Calculated properties

- LiFe(SO4)F (C2/m): r2SCAN+U ρ_calc 3.29 g/cm3, formation energy with respect to competing phases 28 meV/atom [measured: LiFe(SO4)F (triclinic, P-1): density 3.23 g/cm³]